DFT results

r²SCAN, against HSE06's band edges gives an O-site vacancy (V_O) in CaCdO2 in I41/amd an E_C − E_D of 0.53 eV and a deepest defect transition level, from the nearer of the VBM and CBM of 0.87 eV.